Calculated properties

| Formula | Symmetry | Functional | Remark | Result |
|---|---|---|---|---|
| PtRuSn2Ta2 | I-42d | DFT-r2SCAN | - | highest phonon frequency ω_max 268 cm⁻¹; highest Γ-point LO phonon wavenumber 268 cm⁻¹; phonon band center 156 cm⁻¹; Debye temperature from the mean phonon frequency 300 K; widest phononic band gap 17 cm⁻¹; zero-point energy (ZPE) 29.1 meV per atom |
| ordered Ba0.5Sr0.5Te | R-3m | r2SCAN+rVV10 | - | highest phonon frequency ω_max 157 cm⁻¹; highest Γ-point LO phonon wavenumber 157 cm⁻¹; phonon band center 90 cm⁻¹; Debye temperature from the mean phonon frequency 172 K; widest phononic band gap 0 cm⁻¹; zero-point energy (ZPE) 16.7 meV per atom |
| Ba2CaO6U | P21/c | DFT-r2SCAN | - | highest phonon frequency ω_max 731 cm⁻¹; phonon band center 263 cm⁻¹; Debye temperature from the mean phonon frequency 504 K; widest phononic band gap 58 cm⁻¹; zero-point energy (ZPE) 48.8 meV per atom; specific heat cv at 298 K 0.327 J g⁻¹ K⁻¹ |
| AsIn3Se3 | Cm | r2SCAN+rVV10 | - | highest phonon frequency ω_max 253 cm⁻¹; highest Γ-point LO phonon wavenumber 253 cm⁻¹; phonon band center 136 cm⁻¹; Debye temperature from the mean phonon frequency 261 K; widest phononic band gap 23 cm⁻¹; zero-point energy (ZPE) 25.3 meV per atom |
| anhydrite (CaSO4) | Cmcm | DFT-r2SCAN | - | highest phonon frequency ω_max 1241 cm⁻¹; highest Γ-point LO phonon wavenumber 1241 cm⁻¹; phonon band center 490 cm⁻¹; Debye temperature from the mean phonon frequency 939 K; widest phononic band gap 319 cm⁻¹; zero-point energy (ZPE) 91.1 meV per atom |
| CaFe2O4 | Pnma | r2SCAN+U | - | highest phonon frequency ω_max 651 cm⁻¹; phonon band center 343 cm⁻¹; Debye temperature from the mean phonon frequency 658 K; widest phononic band gap 0 cm⁻¹; zero-point energy (ZPE) 63.8 meV per atom; specific heat cv at 298 K 0.637 J g⁻¹ K⁻¹ |
| BiPt3O8 | P63mc | DFT-r2SCAN | may be too low, without LO-TO splitting | highest phonon frequency ω_max 613 cm⁻¹ |
| CoO4Sc2 | Fd-3m | r2SCAN+U | - | highest phonon frequency ω_max 662 cm⁻¹; highest Γ-point LO phonon wavenumber 658 cm⁻¹; phonon band center 357 cm⁻¹; Debye temperature from the mean phonon frequency 685 K; widest phononic band gap 27 cm⁻¹; zero-point energy (ZPE) 66.4 meV per atom |
| Ba3MoNb2O9 | P-3m1 | r2SCAN+U | may be too low, without LO-TO splitting | highest phonon frequency ω_max 748 cm⁻¹ |
| PdSSn | P213 | DFT-r2SCAN | - | highest phonon frequency ω_max 303 cm⁻¹; highest Γ-point LO phonon wavenumber 296 cm⁻¹; phonon band center 180 cm⁻¹; Debye temperature from the mean phonon frequency 346 K; widest phononic band gap 40 cm⁻¹; zero-point energy (ZPE) 33.5 meV per atom |
| Ba2LuFeO6 | Fm-3m | r2SCAN+U | - | highest phonon frequency ω_max 666 cm⁻¹; phonon band center 293 cm⁻¹; Debye temperature from the mean phonon frequency 561 K; widest phononic band gap 75 cm⁻¹; zero-point energy (ZPE) 54.4 meV per atom; specific heat cv at 298 K 0.343 J g⁻¹ K⁻¹ |
| BeS4Zn3 | I-42m | DFT-r2SCAN | - | highest phonon frequency ω_max 551 cm⁻¹; highest Γ-point LO phonon wavenumber 551 cm⁻¹; phonon band center 258 cm⁻¹; Debye temperature from the mean phonon frequency 495 K; widest phononic band gap 138 cm⁻¹; zero-point energy (ZPE) 48.0 meV per atom |